Within SevenNet-0 (machine-learned potential), GeSi5Sn2 (space group Cmm2) is found to have a formation energy of 0.1 eV per atom.
PtCu3Al (space group Imm2) was studied in TM (remark: doubtful: it includes the strain energy of another functional's geometry), where its formation energy equals -0.3 eV per atom.
Within DFT (LDA), PdPt3Te8 (space group R-3m) (remark: doubtful: it includes the strain energy of another functional's geometry) is found to have a formation energy of -0.3 eV per atom.
CGaRe2 (space group P63/mmc) was studied in r²SCAN-L (remark: doubtful: it includes the strain energy of another functional's geometry), where its formation energy equals 0.3 eV per atom.
Au7Li (space group I4/mmm) was studied in PET-OMat-S (machine-learned potential), where its formation energy equals -0.2 eV per atom.
PtSe2Te2V (space group P-3m1) was studied in rVV10, where its formation energy equals -0.3 eV per atom.
Au2MgY (space group P63/mmc) was studied in DFT-PBEsol, where its formation energy equals -0.8 eV per atom.
Fe2Hf3Ti (space group Amm2) was studied in DFT-PBEsol, where its formation energy equals -0.2 eV per atom.